Formula; Space group; System; Theory; Remark; Result
zincite (OZn); -; nitrogen interstitial (Nᵢ), charge state +2, total spin 1/2, point group approx. Cs; r²SCAN on HSE06 geometries; this charge is never the stable one; "net spin on all the N atoms 0.64 electrons; net spin on all the O atoms 0.32 electrons; net spin on all the Zn atoms 0.03 electrons"
alpha-cristobalite SiO₂ (101) surface, single silanol coverage 4.9 /nm²; -; "reaction O-Hf(C5H5)2Cl* + H2O → O-Hf(C5H5)2(OH)* + HCl (co-reactant's ligand exchange; following O-H* + HfCp2Cl2 → O-Hf(C5H5)2Cl* + HCl; the grafted Hf is bonded to one O of the surface), 1.63 nm² simulation cell"; transition-state theory on RPBE//r²SCAN+rVV10; "r2SCAN+rVV10 missed its lab check on barriers; a higher saddle may lie on the way; the products lie above the transition state"; "log10 of the rate constant of crossing the barrier in s⁻¹ (from the adsorbed state, 300 °C) 4.2; log10 of the rate constant of crossing the barrier in s⁻¹ (from the adsorbed state, 400 °C) 5.5"
sinoite (N₂OSi₂); -; substitutional aluminum on the silicon site paired with a nitrogen monovacancy (Al_Si–V_N), charge -1, spin 1/2, about C1 symmetry, nucleus: Si with 1 O at 1.63 Å and 3 N at 1.70 to 1.72 Å, 5.81 Å from the atom with the most spin; r²SCAN on HSE06 geometries; -; net spin on the atom (in its Voronoi cell) 0.011 electrons
m-phase Hf₀.₅Zr₀.₅O₂ (P21/c) containing aluminum at 6.25% and tantalum at 6.25% of all cations; -; -2% biaxial strain relative to the polar phase's (001) plane, lowest-energy orientation for this phase, one Hf₁₄Zr₁₄Al₂Ta₂O₆₄ SQS cell; r²SCAN+rVV10; not checked against measurements; computed band gap (counting any defect levels) 4.1 eV
interstitial N₂ in an amorphous In–Ga–Zn oxide with atomic ratio In:Ga:Zn = 2:1:1; -; at a site beside a void where it rests at charge 0 as an N2 molecule, with N bonded to In at 2.53 Å, and N bonded to Zn at 2.36 Å, In at 2.61 Å, Fermi level at the conduction band minimum, against N2 gas; HISS; "a learned potential made the glass; not checked against measurements; without dispersion; one site in one model"; formation energy (charge 0) 1.56 eV
initially clean β-Si₃N₄(101̄0) surface with 2 N replaced by 3 O at each of 4.5 sites per nm²; -; reaction 2 N(surface) + 3/2 O2(g) → 3 O(surface) + N2(g), in-plane supercell area: 1.32 nm2; RPBE//r²SCAN+rVV10; "not checked against measurements; a rebuilt layer, which a real surface needn't reach; the slab may be too thin"; mean reaction energy (from zero up to this coverage) -11.36 eV
bare monoclinic HfO₂(001) substrate; -; ordered monolayer of the carboxylic acid C3H6O2 (R-COOH → RCOO* + H*, R = ethyl, H* on a surface anion); rev-vdW-DF2; "not checked against measurements; a small difference, which magnifies errors; at one density or more, includes a rearrangement of the surface"; reaction energy per added molecule (on going from 2.53 to 3.79 per nm², negative if favourable) -1.8 eV
cubic BAs; F-43m; vacancy of B, net spin 2 μB at charge -1 and 1 μB at charge -2; DD-r²SCAN; "the spin is unsure; from an extrapolated curve; such barriers missed their lab check, and real ones can be far lower"; classical capture barrier from the configuration-coordinate curves (electron capture at charge -1) 1.35 eV
Cl substituting for Ni at the coincidence interface of Si-terminated NiSi2(111) with Ti-terminated TiN(111); -; A = 0.88 nm² per solute, coincidence lattice of 7:12 surface meshes, azimuthal rotation 10.9°, TiN strained by -2.8% and -2.8%; r2SCAN; "this method missed its lab check; an idealized interface, with no sites tried inside the TiN; the conductor would break within itself first"; "Rice-Wang change in the work of separation per solute atom (negative if embrittling) (solute on the TiN fracture surface) -4.01 eV; change in the work of separation per area (solute on the TiN fracture surface) -0.73 J/m²"
Sc solute atom at the [0001]-tilt Σ7 (213̄0) symmetric GB in hexagonal close-packed Ru; -; lowest-energy site, one solute atom per 0.61 nm²; r2SCAN; -; "shortest Sc-Ru distance from the solute 2.73 Å; Bader charge of the Sc solute 1.60 e; Voronoi volume of the Sc solute 17.6 Å³"
gas-phase dissociative electron attachment e⁻ + tmeda → (CH3)2NCHCH2N(CH3)2 + H⁻; -; parent molecule: tetramethylethylenediamine; r²SCAN-D4//ωB97X-D3(BJ); not checked against measurements; thermochemical threshold energy at 0 K 2.88 eV
a-InGaZnO (In:Ga:Zn = 2:2:1); -; Zn atom (bonded to 4 O at 1.88 to 2.06 Å), defect-free, melt-quenched sample 7; r2SCAN; "such values missed their lab check; a learned potential made the glass"; "quadrupole coupling C_Q of ⁶⁷Zn 23.6 MHz; field-gradient asymmetry η 0.84"
amorphous Al2O3 with 7.2 F per nm²; -; "F atom (bonded to Al of the surface; one of 2 alike) of reacted NF3 (split into NO (with O from the slab, with no bond to the surface) and 3 × F (on Al)), coverage 0.90 per nm²"; r²SCAN ΔSCF on r²SCAN+rVV10 geometries; "not checked against measurements; one small patch, and a learned potential made the glass; the surface is metastable, as it has a lower form; other products may be lower"; initial-state part of the F 1s shift (relative to F bonded to N in gaseous NF3) -1.67 eV
ZrO₂:Ba (Pca2₁, 3.12% cation-site substitution, 1.56% of O sites vacant for charge balance); -; single-domain (111) epitaxial film at -3% in-plane biaxial strain, single Zr₃₁BaO₆₃ SQS, 1 ∥ long axis, 3 ∥ polarization defined relative to the fluorite phase; r2SCAN; not checked against measurements; piezoelectric constant d33,f of a clamped film (along its normal) -6.19 pm/V
bare W(110); -; "reaction [S]* + MoF6 → F* + [S]MoF5* at a full inhibitor layer of butanethiol (bound by BuSH → C4H9* + S* + ½ H2; 2.7 per nm²), 1.48 nm² cell, gas at 10 Pa"; transition-state theory on rev-vdW-DF2//r²SCAN+rVV10; "not checked against measurements; from a constrained structure, not a true saddle; the product can fall back, so it assumes a further step that takes 1 s; with estimated vibrations"; "log10 of the net rate per site in s⁻¹, ignoring competing reactions (250 °C) -4.2; log10 of the net rate per site in s⁻¹, ignoring competing reactions (400 °C) -4.4; log10 of the net rate per site in s⁻¹, ignoring competing reactions (550 °C) -5.9"
amorphous In-Ga-Zn oxide (In:Ga:Zn = 1:1:2); -; "Zn atom (bonded to 4 O; 4.00 Å from the defect) at an O vacancy holding two H (charge 0; as two H on metals; the missing O was bonded to 2 In and 2 Zn; nearest metals Zn at 1.8 Å, In at 2.2 Å, In at 2.4 Å, Zn at 3.0 Å and Ga at 3.4 Å)"; LAK on r²SCAN geometries; "such values missed their lab check; a learned potential made the glass"; quadrupole coupling C_Q of ⁶⁷Zn -7.0 MHz
MIM structure with a monoclinic HfO₂(001) dielectric and TiN(111) electrodes; -; "Ti atom (bonded to 3 N at 2.10 to 2.11 Å and 2 O at 2.25 to 2.26 Å; in the electrode's outer plane) in a stack"; PBEsol ΔSCF on r²SCAN geometries; "atoms' shifts narrowly missed their lab check; one small model of the interface"; "core-level Ti 2p3/2 binding energy (from the Fermi level, calibrated to one measured line) 455.22 eV; core-level Ti 2p binding-energy shift (relative to the mean line inside the electrode) -0.42 eV; initial-state part of the Ti 2p shift (relative to the mean line inside the electrode) -0.28 eV; final-state (screening) part of the Ti 2p shift (relative to the mean line inside the electrode) -0.14 eV"
an adlayer of OH on Al/Rh-terminated RhAl(110); -; 1.01 nm² cell; RPBE//rev-vdW-DF2; "not checked against measurements; the surface itself rearranges; may be far too high, as forms that rebuild the surface were set aside"; mean formation energy per adsorbate (15.8 per nm², against H2O(g) and H2(g)) -0.10 eV
isolated Ba⁰–Hf⁰ atom pair; -; spin treatment: unrestricted, state: lowest found; scalar-relativistic r²SCAN; -; "expectation value of S² (0.4 Å apart) 0.00; expectation value of S² (0.45 Å apart) 0.00; expectation value of S² (0.5 Å apart) 2.00; expectation value of S² (0.6 Å apart) 1.00; expectation value of S² (0.7 Å apart) 1.03; expectation value of S² (0.8 Å apart) 2.01"
gas-phase dissociative ionization e⁻ + MoCl(PMe3)2 → MoCl(PMe3)⁺ + PMe3 + 2 e⁻; -; -; B2GP-PLYP-D3(BJ)//ωB97X-D3(BJ); not checked against measurements; thermochemical threshold energy at 0 K 7.59 eV
(0001) surface of AlN, three quarters of its topmost aluminum atoms capped by NH₂ and the remainder by NH₃, after exchanging 6.0 NH₂ per square nanometer for bromine; -; removal of one surface atom as AlBr3(g), in-plane supercell area: 1.00 nm2; HSE06//r²SCAN+rVV10; "not checked against measurements; a rebuilt layer, which a real surface needn't reach; an upper bound; the polar slab has an unscreened field"; removal energy (at the easiest site found, with any ligands taken from the surface) 2.97 eV
a-InGaZnO (In:Ga:Zn = 1:2:1); -; "O atom (bonded to 1 In and 2 Ga; 3.38 Å from the defect) at interstitial H (charge +1; as a hydroxyl; nearest metals In at 2.5 Å, Ga at 2.5 Å, In at 2.6 Å, Ga at 3.0 Å and Ga at 3.0 Å)"; r2SCAN; "such values missed their lab check; a learned potential made the glass; includes a lasting rearrangement of the glass"; "quadrupole coupling C_Q of ¹⁷O 6.51 MHz; field-gradient asymmetry η 0.55"
the gas-phase reaction ZnMe(SiH3) → ZnMe + SiH3; -; -; a collision-limit estimate on ωB97M-V//PBE0-D3(BJ); not checked against measurements; "log10 of an upper bound on the high-pressure rate constant in s⁻¹ (200 °C) -15.0; log10 of an upper bound on the high-pressure rate constant in s⁻¹ (300 °C) -9.4; log10 of an upper bound on the high-pressure rate constant in s⁻¹ (400 °C) -5.4"
slab model of the orthorhombic Pca21 ZrO₂ (110) surface (free-standing, 8 cation layers); -; polar c axis, coverage of 3 H₂O per 37 Å² on each face; r²SCAN on r²SCAN+rVV10 geometries; not checked against measurements; "energy relative to the bulk monoclinic (P21/c) phase and free H2O at 0 K -56.3 meV per cation; energy of the crystal that it was cut from relative to the bulk monoclinic (P21/c) phase 50.0 meV per cation"
GaMe3 adsorbed on bare rutile TiO2(110); -; coverage 0.87 per nm², reacted: split into GaC2H6 (on O) and CH3 (on O), 1 Ga-C bond opened; rev-vdW-DF2//r²SCAN+rVV10; "not checked against measurements; electrons probably enter the slab's conduction band, so it's sensitive to the cell and method; depends on the slab's thickness; other products may be lower"; reactive adsorption energy from the gas (negative if exothermic) -1.39 eV
adsorbed CH₃CCH₃ on the Si termination of C49-TiSi₂(021) (indexed with a < c < b); -; -; optB88-vdW//rev-vdW-DF2; the same calculation in rev-vdW-DF2 missed its lab check; formation energy (against CH4(g) and H2(g)) 2.08 eV
Au; Fm3̄m; chlorine substitutional (Cl_Au); RPBE; not checked against measurements; formation energy relative to that of Cl's most stable site 0.00 eV
InGaZnO₄ in a low-density amorphous state at 4.75 g/cm³; -; O atom (bonded to 1 In and 2 Ga at 1.84 to 2.14 Å), defect-free, melt-quenched sample 3; LAK on r²SCAN geometries; "such values missed their lab check; a learned potential made the glass"; quadrupole coupling C_Q of ¹⁷O 3.98 MHz
near-interfacial oxygen vacancy in the HfO₂/Si(001) system; -; HfO₂/Si(001) interface 1 (upper Si face), 0.3 Å into the a-HfO₂, site coordinated by 1 Hf and 2 Si; TASK; "one site in one model; one charge is only metastable; the defect moves or rebonds away from this site; a nearby site is lower; a lower structure may be missing; the same calculation in HSE06 missed its lab check"; transition level above valence band of Si (+2/0) -0.49 eV
aqueous half-reaction [MoF(OH)4(H2O)]⁻ + H⁺ + e⁻ ⇌ [MoF(OH)3(H2O)2]⁻; -; -; ωB97M-V/SMD//B3LYP-D4 with 12 explicit outer waters; the method's mean absolute error on like measurements is 0.19 V; standard reduction potential vs SHE 0.03 V
hydrogenated amorphous silicon nitride (SiN:H) with 20% H (modelled as Si44N62H26); -; reaction Si-N + H2O → Si-OH + H-N of one molecule with one Si-N bond, at one 1.76 Å bond picked as typical, with the attacked Si bonded to 4 N, and the leaving N to 3 Si at angles of 120° and 122° to the bond; transition-state theory on r²SCAN+rVV10; "not checked against measurements; the glass is a bond-switching model; the attacked bond doesn't fully break; no tunnelling or back reaction"; "log10 of the prefactor in s⁻¹ (including the zero-point term, 25 °C) 13.9; log10 of the rate constant in s⁻¹ (once the molecule is beside the bond, 400 °C) -2.9; log10 of the rate per bond in s⁻¹ (in equilibrium with the gas at 1 bar, 400 °C) -9.1; log10 of the prefactor in s⁻¹ (including the zero-point term, 400 °C) 13.2; log10 of the rate constant in s⁻¹ (once the molecule is beside the bond, 900 °C) 3.7; log10 of the rate per bond in s⁻¹ (in equilibrium with the gas at 1 bar, 900 °C) -3.2"
SiO2 on Si(110); -; Si dangling bond (backed by three Si, a centre of the Pb family) near the interface, 0.7 Å into the Si from interface 2, total charge 0, reaction: Si• + HF → Si-F + H; r²SCAN+rVV10; "one path at one site in one model; the released atom ends up bonded, not free; an end point may not be fully relaxed; the path dips below its start; not checked against measurements"; energy of the initial state relative to the neutral dangling bond alone and HF in the gas 0.11 eV